{"compound": "RhSi", "space_group": "P21/c", "system": "electrons", "method": "HSE06+SOC", "S (900 K, doping 1e+18 cm⁻³) [μV K⁻¹]": -11, "S (900 K, doping 1e+19 cm⁻³) [μV K⁻¹]": -12, "S (900 K, doping 1e+20 cm⁻³) [μV K⁻¹]": -25, "S (900 K, doping 1e+21 cm⁻³) [μV K⁻¹]": -87}
{"compound": "LaBi₅O₉", "space_group": "Cm, monoclinic", "system": "conduction electrons", "method": "r²SCAN+SOC", "S (900 K, doping 1e+18 cm⁻³) [μV K⁻¹]": -681, "S (900 K, doping 1e+19 cm⁻³) [μV K⁻¹]": -483, "S (900 K, doping 1e+20 cm⁻³) [μV K⁻¹]": -286, "S (900 K, doping 1e+21 cm⁻³) [μV K⁻¹]": -104}
{"compound": "Ag₂MgTiSe₄", "space_group": "I4̄, tetragonal", "system": "conduction electrons", "method": "r²SCAN+SOC", "remark": "The undoped crystal's own electrons and holes change the coefficient by 10 μV/K or more up to 10¹⁸ per cm³ at 900 K, and the second set's often at heavier doping and lower temperature too. Those values hang on the gap, and on giving electrons and holes the same relaxation time. r2SCAN usually makes a gap too narrow. HSE06 gives these bands a gap of 2.02 eV", "S (900 K, doping 1e+18 cm⁻³) [μV K⁻¹]": -718, "S (900 K, doping 1e+19 cm⁻³) [μV K⁻¹]": -549, "S (900 K, doping 1e+20 cm⁻³) [μV K⁻¹]": -352, "S (900 K, doping 1e+21 cm⁻³) [μV K⁻¹]": -162}
{"compound": "Ba₃Sc₂MoO₉", "space_group": "P3̄m1, trigonal", "system": "conduction electrons", "method": "HSE06+SOC", "S (900 K, doping 1e+18 cm⁻³) [μV K⁻¹]": -791, "S (900 K, doping 1e+19 cm⁻³) [μV K⁻¹]": -592, "S (900 K, doping 1e+20 cm⁻³) [μV K⁻¹]": -394, "S (900 K, doping 1e+21 cm⁻³) [μV K⁻¹]": -195}
{"compound": "CaIn2O4", "space_group": "Cmcm", "system": "electrons", "method": "HSE06+SOC", "S (900 K, doping 1e+18 cm⁻³) [μV K⁻¹]": -469, "S (900 K, doping 1e+19 cm⁻³) [μV K⁻¹]": -274, "S (900 K, doping 1e+20 cm⁻³) [μV K⁻¹]": -108}
{"compound": "ZnBeS₂", "space_group": "Pmn2₁, orthorhombic", "system": "p-type carriers", "method": "r²SCAN+SOC", "S (900 K, doping 1e+18 cm⁻³) [μV K⁻¹]": 667, "S (900 K, doping 1e+19 cm⁻³) [μV K⁻¹]": 469, "S (900 K, doping 1e+20 cm⁻³) [μV K⁻¹]": 274, "S (900 K, doping 1e+21 cm⁻³) [μV K⁻¹]": 121}
{"compound": "ReO3-type ScF₃", "system": "p-type carriers", "method": "HSE06+SOC", "S (900 K, doping 1e+18 cm⁻³) [μV K⁻¹]": 910, "S (900 K, doping 1e+19 cm⁻³) [μV K⁻¹]": 712, "S (900 K, doping 1e+20 cm⁻³) [μV K⁻¹]": 513, "S (900 K, doping 1e+21 cm⁻³) [μV K⁻¹]": 315}
{"compound": "AuInSe2", "space_group": "I-42m", "system": "holes", "method": "HSE06+SOC", "S (900 K, doping 1e+18 cm⁻³) [μV K⁻¹]": 730, "S (900 K, doping 1e+19 cm⁻³) [μV K⁻¹]": 532, "S (900 K, doping 1e+20 cm⁻³) [μV K⁻¹]": 335, "S (900 K, doping 1e+21 cm⁻³) [μV K⁻¹]": 145}
{"compound": "Ba₂InSbSe₅", "space_group": "Cmc2₁, orthorhombic", "system": "conduction electrons", "method": "HSE06+SOC", "S (900 K, doping 1e+18 cm⁻³) [μV K⁻¹]": -611, "S (900 K, doping 1e+19 cm⁻³) [μV K⁻¹]": -414, "S (900 K, doping 1e+20 cm⁻³) [μV K⁻¹]": -228, "S (900 K, doping 1e+21 cm⁻³) [μV K⁻¹]": -66}
{"compound": "CsClO₃", "space_group": "R3m, rhombohedral", "system": "conduction electrons", "method": "HSE06+SOC", "S (900 K, doping 1e+18 cm⁻³) [μV K⁻¹]": -756, "S (900 K, doping 1e+19 cm⁻³) [μV K⁻¹]": -558, "S (900 K, doping 1e+20 cm⁻³) [μV K⁻¹]": -362, "S (900 K, doping 1e+21 cm⁻³) [μV K⁻¹]": -183}
{"compound": "Ca₄BiSbS", "space_group": "I4mm, tetragonal", "system": "p-type carriers", "method": "r²SCAN+SOC", "remark": "The undoped crystal's own electrons and holes change the coefficient by 10 μV/K or more up to 10¹⁸ per cm³ at 900 K, and the second set's often at heavier doping and lower temperature too. Those values hang on the gap, and on giving electrons and holes the same relaxation time. r2SCAN usually makes a gap too narrow. HSE06 gives these bands a gap of 1.03 eV", "S (900 K, doping 1e+18 cm⁻³) [μV K⁻¹]": 467, "S (900 K, doping 1e+19 cm⁻³) [μV K⁻¹]": 348, "S (900 K, doping 1e+20 cm⁻³) [μV K⁻¹]": 178, "S (900 K, doping 1e+21 cm⁻³) [μV K⁻¹]": 58}
{"compound": "Sr₃W₂O₉", "space_group": "C2/c, monoclinic", "system": "conduction electrons", "method": "HSE06+SOC", "S (900 K, doping 1e+18 cm⁻³) [μV K⁻¹]": -703, "S (900 K, doping 1e+19 cm⁻³) [μV K⁻¹]": -505, "S (900 K, doping 1e+20 cm⁻³) [μV K⁻¹]": -312, "S (900 K, doping 1e+21 cm⁻³) [μV K⁻¹]": -152}
{"compound": "AgZn₃GaS₅", "space_group": "P1, triclinic", "system": "conduction electrons", "method": "HSE06+SOC", "S (900 K, doping 1e+18 cm⁻³) [μV K⁻¹]": -436, "S (900 K, doping 1e+19 cm⁻³) [μV K⁻¹]": -243, "S (900 K, doping 1e+20 cm⁻³) [μV K⁻¹]": -89}
{"compound": "BaMg₂Bi₂", "space_group": "P3̄m1, trigonal", "system": "conduction electrons", "method": "r²SCAN+SOC", "remark": "The undoped crystal's own electrons and holes change the coefficient by 10 μV/K or more up to 10¹⁸ per cm³ at 600 K and up to 10¹⁹ at 900 K, and the second set's often at heavier doping and lower temperature too. Those values hang on the gap, and on giving electrons and holes the same relaxation time. r2SCAN usually makes a gap too narrow. HSE06 gives these bands a gap of 0.50 eV", "S (900 K, doping 1e+18 cm⁻³) [μV K⁻¹]": -91, "S (900 K, doping 1e+19 cm⁻³) [μV K⁻¹]": -370, "S (900 K, doping 1e+20 cm⁻³) [μV K⁻¹]": -279, "S (900 K, doping 1e+21 cm⁻³) [μV K⁻¹]": -109}
{"compound": "rock-salt CsBr", "system": "p-type carriers", "method": "r²SCAN+SOC", "S (900 K, doping 1e+18 cm⁻³) [μV K⁻¹]": 867, "S (900 K, doping 1e+19 cm⁻³) [μV K⁻¹]": 668, "S (900 K, doping 1e+20 cm⁻³) [μV K⁻¹]": 470, "S (900 K, doping 1e+21 cm⁻³) [μV K⁻¹]": 273}
{"compound": "inverse perovskite Ba₃SiO", "system": "p-type carriers", "method": "r²SCAN+SOC", "remark": "The undoped crystal's own electrons and holes change the coefficient by 10 μV/K or more up to 10¹⁹ per cm³ at 600 K and up to 10²⁰ at 900 K, and the second set's often at heavier doping and lower temperature too. Those values, of which some even have their sign reversed, hang on the gap, and on giving electrons and holes the same relaxation time. r2SCAN usually makes a gap too narrow. HSE06 gives these bands a gap of 0.60 eV", "S (900 K, doping 1e+18 cm⁻³) [μV K⁻¹]": -2, "S (900 K, doping 1e+19 cm⁻³) [μV K⁻¹]": 139, "S (900 K, doping 1e+20 cm⁻³) [μV K⁻¹]": 315, "S (900 K, doping 1e+21 cm⁻³) [μV K⁻¹]": 146}
{"compound": "spinel Y₂MgSe₄", "system": "conduction electrons", "method": "r²SCAN+SOC", "S (900 K, doping 1e+18 cm⁻³) [μV K⁻¹]": -526, "S (900 K, doping 1e+19 cm⁻³) [μV K⁻¹]": -331, "S (900 K, doping 1e+20 cm⁻³) [μV K⁻¹]": -156}
{"compound": "TlF3", "space_group": "Pnma", "system": "electrons", "method": "HSE06+SOC", "S (900 K, doping 1e+18 cm⁻³) [μV K⁻¹]": -495, "S (900 K, doping 1e+19 cm⁻³) [μV K⁻¹]": -300, "S (900 K, doping 1e+20 cm⁻³) [μV K⁻¹]": -126}
{"compound": "Sr₃P₄O₁₃", "space_group": "P1̄, triclinic", "system": "conduction electrons", "method": "r²SCAN+SOC", "S (900 K, doping 1e+18 cm⁻³) [μV K⁻¹]": -546, "S (900 K, doping 1e+19 cm⁻³) [μV K⁻¹]": -349, "S (900 K, doping 1e+20 cm⁻³) [μV K⁻¹]": -165}
{"compound": "wurtzite ZnO", "space_group": "P6₃mc, hexagonal", "system": "conduction electrons", "method": "r²SCAN+SOC", "S (900 K, doping 1e+18 cm⁻³) [μV K⁻¹]": -434, "S (900 K, doping 1e+19 cm⁻³) [μV K⁻¹]": -243, "S (900 K, doping 1e+20 cm⁻³) [μV K⁻¹]": -93}
{"compound": "Rb₂LiAsO₄", "space_group": "Cmc2₁, orthorhombic", "system": "conduction electrons", "method": "r²SCAN+SOC", "S (900 K, doping 1e+18 cm⁻³) [μV K⁻¹]": -539, "S (900 K, doping 1e+19 cm⁻³) [μV K⁻¹]": -342, "S (900 K, doping 1e+20 cm⁻³) [μV K⁻¹]": -160}
{"compound": "Li2Ti3O7", "space_group": "P21/m", "system": "holes", "method": "HSE06+SOC", "remark": "The holes are so heavy that they may hop rather than move in bands, which the calculation assumes", "S (900 K, doping 1e+18 cm⁻³) [μV K⁻¹]": 864, "S (900 K, doping 1e+19 cm⁻³) [μV K⁻¹]": 666, "S (900 K, doping 1e+20 cm⁻³) [μV K⁻¹]": 467, "S (900 K, doping 1e+21 cm⁻³) [μV K⁻¹]": 270}
{"compound": "CuAuGa2S4", "space_group": "I-4", "system": "electrons", "method": "r²SCAN+SOC", "remark": "The undoped crystal's own electrons and holes change the coefficient by 10 μV/K or more up to 10¹⁸ per cm³ at 900 K, and the second set's often at heavier doping and lower temperature too. Those values hang on the gap, and on giving electrons and holes the same relaxation time. r2SCAN usually makes a gap too narrow. HSE06 gives these bands a gap of 1.59 eV", "S (900 K, doping 1e+18 cm⁻³) [μV K⁻¹]": -367, "S (900 K, doping 1e+19 cm⁻³) [μV K⁻¹]": -208, "S (900 K, doping 1e+20 cm⁻³) [μV K⁻¹]": -77}
{"compound": "IrSb₂", "space_group": "P2₁/c, monoclinic", "system": "conduction electrons", "method": "r²SCAN+SOC", "remark": "The undoped crystal's own electrons and holes change the coefficient by 10 μV/K or more up to 10¹⁸ per cm³ at 600 K and up to 10²⁰ at 900 K, and the second set's often at heavier doping and lower temperature too. Those values, of which some even have their sign reversed, hang on the gap, and on giving electrons and holes the same relaxation time. HSE06 gives these bands a gap of 0.81 eV", "S (900 K, doping 1e+18 cm⁻³) [μV K⁻¹]": 91, "S (900 K, doping 1e+19 cm⁻³) [μV K⁻¹]": -138, "S (900 K, doping 1e+20 cm⁻³) [μV K⁻¹]": -345, "S (900 K, doping 1e+21 cm⁻³) [μV K⁻¹]": -164}